DFT results

[r2SCAN+rVV10] La2Hf2O7 in the amorphous state, reaction Hf-O + HF → Hf-F + H-O of one molecule with one Hf-O bond, at one 2.3 Å bond picked as typical, with the attacked Hf bonded to 7 O, and the leaving O to 3 Hf and 2 La at angles of 80°, 93°, 99° and 159° to the bond, in the product (remark: a learned potential made the glass; other bonds change too; the molecule falls apart with no barrier; the attacked bond doesn't fully break): net atomic charge on the attacked Hf (Bader) = 2.64 e, Bader charge q(O) of the leaving atom = -1.37 e, partial charge (Bader) on the molecule's F = -0.80 e, transferred-H Bader charge = 0.62 e
[r2SCAN+rVV10] Hf2Si2O5N2 in the amorphous state, reaction Hf-O + H2 → Hf-H + H-O of one molecule with one Hf-O bond, at one 2.11 Å bond picked for a low product, with the attacked Hf bonded to 4 O and 2 N, and the leaving O to 3 Hf at angles of 91° and 122° to the bond, at the transition state (remark: a learned potential made the glass): net atomic charge on the attacked Hf (Bader) = 2.44 e, Bader charge q(O) of the leaving atom = -1.23 e, q_Bader(attacking H of the molecule) = -0.32 e, transferred-H Bader charge = 0.27 e
[r2SCAN+rVV10] amorphous HfO2, reaction Hf-O + H2S → Hf-SH + H-O of one molecule with one Hf-O bond, at one 2.12 Å bond picked for a low transition state, with the attacked Hf bonded to 7 O, and the leaving O to 3 Hf at angles of 103° and 141° to the bond, before the molecule comes (remark: a learned potential made the glass): net atomic charge on the attacked Hf (Bader) = 2.59 e, Bader charge q(O) of the leaving atom = -1.35 e